DFT results

[a mean-field microkinetic model on optB88-vdW//rev-vdW-DF2 (worse than guessing on published processes)] thermal ALD of Ir on Ir(211) from Ir(MeCp)(cod), then O3, doses: 10 Pa for 2 s then 100 Pa for 10 s, with 5 s purges, cod: 1,5-cyclooctadiene (remark: this model missed its lab check; every site acts as a step edge in the model; the precursor already loosens a ligand as it lands; the model has no sink for the precursor's carbon, so any that stays limits growth; saturation is unsure, as dense layers rebuild the surface; self-limited growth; the cycles swing, perhaps falsely, and their mean is taken): net growth per cycle (GPC) of Ir at 200 °C = 0.35 atoms/nm²
[a mean-field microkinetic model on optB88-vdW//rev-vdW-DF2 (worse than guessing on published processes)] thermal ALD of IrSi on Si-terminated IrSi(011) (axes b < a < c) from Ir(EtCp)(cod), then SiH3Cl, doses: 10 Pa for 2 s then 100 Pa for 10 s, with 5 s purges, cod: 1,5-cyclooctadiene (remark: this model missed its lab check; growth from the precursor alone may be false; the model has no sink for the precursor's carbon, so any that stays limits growth; some by-products' volatility is assumed; no growth of IrSi, with solid SiC favoured; that may be false, as this functional puts deposition too far uphill; not yet steady): net growth per cycle (GPC) of Ir at 100 °C = 0.00 atoms/nm², net growth per cycle (GPC) of Si at 100 °C = 0.00 atoms/nm²